DFT results

At the PBE level, Ti_Hf in rhombohedral HfNb3C4 (No. 166) (1/4 substitution) shows a substitution energy E_sub of 0.3 eV.

According to r2SCAN, Sn substituting for Ti (next to 2 C and 4 N) in Ti2CN (P4/mmm) (1 in 16) has a substitution energy E_sub of 6.4 eV.

At the LDA level, F substituting for O (5-fold site) in Ti4O5 (I4/m) (1 in 20) (remark: doubtful: it includes the strain energy of another functional's geometry) shows a substitution energy E_sub of 1.9 eV.

According to r2SCAN, Ga_Sn in monoclinic SnSi5Ge6 (No. 5) (1/4 substitution) (remark: doubtful) has a substitution energy E_sub of -0.2 eV.

At the PBEsol level, a vanadium-on-Mn substitution in tetragonal RbMnSb (No. 129) (biaxially strained by -1.5% in the ordered crystal's own (001) plane, 1 out of 8) shows a substitution energy E_sub of 0.5 eV.

At the MACE-MPA-0 (machine-learned potential) level, S_P in tetragonal Y2PCl3 (No. 123) (1/4 substitution) shows a substitution energy E_sub of -1.4 eV.

According to SevenNet-0 (machine-learned potential), Sc substituting for Hf (site 2 of 2) in Hf3ZrO8 (Pmm2) (1 in 6) has a substitution energy E_sub of 2.4 eV.

According to MACE-MPA-0+D3(BJ) (machine-learned potential), In_Ti (next to 3 S and 3 Se) in trigonal TiSnS3Se (No. 156) (1/6 substitution) has a substitution energy E_sub of 2.8 eV.

At the SevenNet-0 (machine-learned potential) level, Al_Hg (site 2 of 3) in trigonal Cd3Hg3S5Se (No. 156) (1/9 substitution) shows a substitution energy E_sub of -2.3 eV.

At the r2SCAN level, Pb_In (next to 3 As and 1 P) in trigonal ordered In0.5Ga0.5P0.5As0.5 (No. 156) (1/8 substitution) (remark: doubtful: it includes the strain energy of another functional's geometry) shows a substitution energy E_sub of 1.6 eV.

According to revPBE, Sb_Cd (site 4 of 4) in monoclinic MgCd4ZnTe6 (No. 8) (1/12 substitution) (remark: doubtful: it includes the strain energy of another functional's geometry) has a substitution energy E_sub of 2.0 eV.

According to PET-OMAD-S (machine-learned potential), Pd_Cu (site 1 of 3) in monoclinic Ag3Cu3AlSn (No. 6) (1/12 substitution) has a substitution energy E_sub of -0.9 eV.